clean m-HfO2(-111), C atom (in C5H7O2; bonded to H and 2 C) of reacted acetylacetone (enol) (split into C5H7O2 (on Hf) and H (on O)), coverage 0.76 per nm²
functional: PBEsol ΔSCF on r²SCAN+rVV10 geometries
remark: its lab check passed, but had no case like this; other products may be lower
core-level C 1s binding energy (from the vacuum level of the adsorbate-free surface, calibrated to one measured line): 289.64 eV

Al–acac bond breaking (Al(acac)I* → AlI* + acac*) on the Al/Co-terminated CoAl(110) slab, acac: acetylacetonate
functional: harmonic transition-state theory on r²SCAN+rVV10//rev-vdW-DF2
remark: the same calculation in rev-vdW-DF2 missed its lab check on barriers; a pose with a barely broken bond is lower; the saddle has no imaginary mode on a rigid slab; DFT didn't follow the whole path; the slab's lower magnetic state isn't used
log10 of the forward rate constant in s⁻¹ (200 °C): 1.4
log10 of the forward rate constant in s⁻¹ (300 °C): 3.1
log10 of the forward rate constant in s⁻¹ (400 °C): 4.2

the aqueous cleavage of the Si-N bond of Si(NHSiH3)2(NH2)-NH2 (a cluster model of silicon nitride) by HF with H3O⁺, 3 further explicit waters, etchant at 1 mol/L, its parts already together, an alternative to the lowest path found, associative path
functional: LC-ωPBE-D3(BJ)/SMD//B3LYP-D4
remark: this method missed its lab check; ωB97M-V's Si-N barriers are far below those from measured etch rates
Gibbs energy barrier at 25 °C (largest rise from the reactants or any minimum reached first): 48.2 kJ/mol

amorphous 2:1:1 indium-gallium-zinc oxide, O atom (neighbours Ga at 1.86 Å (which has 4 O), Ga at 1.87 Å (4 O), In at 2.12 Å (6 O)), defect-free, quenched sample 2, 1 eV broadening, energy scale calibrated to ZnO's measured peak
functional: LAK with a full core hole on r²SCAN geometries
remark: not checked against measurements; a learned potential made the glass
peak cross-section of the O K-edge absorption (1st of 3 peaks): 0.98 Mb
peak cross-section of the O K-edge absorption (2nd of 3 peaks): 1.07 Mb
peak cross-section of the O K-edge absorption (3rd of 3 peaks): 0.37 Mb

O-site vacancy in the amorphous phase of InGaZnO4, 168-atom sample no. 6, Fermi level at the conduction band minimum, against ½O2
functional: HSE06 (relaxed in HSE06)
remark: a learned potential made the glass; not checked against measurements
lowest formation energy plus long-range migration barrier (charge +2): 3.66 eV

the gas-phase dissociative ionization e⁻ + Fe(chd)(CO)2 → Fe(chd)(CO)⁺ + CO + 2 e⁻, chd: 1,3-cyclohexadiene
functional: r²SCAN-D4//ωB97X-D3(BJ)
remark: not checked against measurements; a ground state's spin is unsure
thermochemical threshold energy at 0 K: 8.29 eV

CuAu-ordered Ga0.5Al0.5As (space group #115), point defect P_Ga, an ordered alloy
functional: DD-RSH-CAM
distance from the P atom to its nearest neighbour, As (charge +2): 2.36 Å
displacement of the P atom from the lattice site (charge +2): 0.01 Å
distance from the P atom to its nearest neighbour, As (charge +1): 2.41 Å
displacement of the P atom from the lattice site (charge +1): 0.01 Å
distance from the P atom to its nearest neighbour, As (charge 0): 2.34 Å
displacement of the P atom from the lattice site (charge 0): 1.36 Å

4H polytype of SiC (P6₃mc) with arsenic substituted for 2.08% of its silicon atoms (1.0×10²¹ dopants per cm³), periodic array of neutral dopants, site beside 4 C (quasi-cubic), at the undoped r2SCAN lattice, site symmetry 3m, no spin-orbit coupling
functional: r2SCAN meta-GGA
remark: not checked against measurements; another form is close in energy, and other methods may prefer it
Fermi level above the conduction band edge: 0.315 eV

polar orthorhombic (Pca21) Hf0.5Zr0.5O2 with Sr on 3.12% of the cation sites and compensating vacancies on 1.56% of the O sites, stress-free, one quasi-random Zr16Hf15SrO63 cell
functional: r²SCAN+rVV10
volume per cation site: 33.77 Å³
mean polar displacement of the anions from their fluorite sites: 0.281 Å

Si2Ti (space group #70), free-standing (001) nanofilm (thickness 1.7 nm), with a the shortest axis and c the longest, 8 atomic layers, with 5.1 N atoms/nm² adsorbed in an ordered layer on the top face
functional: PBEsol on rescaled r²SCAN geometries
remark: functionals differ widely on its moments
largest atomic magnetic moment: 0.00 μB

Pca2₁ ZrO2 with Ce on 12.5% of cation sites, the dopants filling neighbouring cation planes one after another along b, stress-free, Zr28Ce4O64 cell, uniform polarization reversal through the tetragonal structure
functional: DFT-LDA
remark: not checked against measurements
switching barrier: 14.8 meV per formula unit
energy of the reversed state relative to the start, with the dopants left in place: -0.2 meV per formula unit
spontaneous polarization (half the charge switched along c): 47.1 μC/cm²

zinc-blende AsIn (space group #216), point defect Be_In, charge -1, no free-carrier scattering, 1e20 defects/cm³
functional: r²SCAN + T-matrix and Boltzmann transport
remark: this method missed its lab check on dopants that give free carriers; the defect's scattering is probably a little low; the host's gap nearly or wholly closes in this functional
lattice thermal conductivity at 300 K (with only the defect's force-constant change): 19.6 W/(m K)

reaction Al(CH3)(Cp)* → Al(CH3)* + (Cp)* on Al-terminated Al3Ti(110)
functional: RPBE//rev-vdW-DF2
activation barrier from the adsorbed reactant: 0.22 eV

Dy-doped monoclinic Hf0.5Zr0.5O2 (P21/c) with Dy on 6.25% of cation sites and charge-compensating vacancies on 1.56% of O sites, stress-free, one quasi-random Hf15Zr15Dy2O63 cell
functional: r2SCAN meta-GGA
remark: not checked against measurements
energy relative to the polar Pca21 phase: -45.5 meV per formula unit

Si–Ge bond oxidation in Si(GeH3)F2-GeH3 (SiGe model cluster) by aqueous HO2⁻, 3 further explicit waters, etchant at 1 mol/L, multistep oxidation
functional: ωB97M-V/C-PCM//B3LYP-D4
remark: this method missed its lab check; another path, with a much lower barrier, may be taken instead; ωB97M-V's barriers for Ge and SiGe are far above those from measured etch rates
Gibbs energy barrier at 25 °C (largest rise from the reactants or any minimum reached first): 32.3 kJ/mol
log10 of the Eyring rate per bond in s⁻¹ (25 °C, 1 mol/L of etchant): 7.1

α-Al2O3 (space group #167), point defect Sb_Al, charge +1, spin 1/2, about C3 symmetry, nucleus: Al with 6 O at 1.81 to 1.98 Å, 2.93 Å from the atom with the most spin, mean of 3 alike
functional: DD-PBE0 on HSE06 geometries
remark: this charge is never the stable one
quadrupole coupling eQVzz/h of ²⁷Al: -3.70 MHz
net spin on the atom (in its Voronoi cell): -0.001 electrons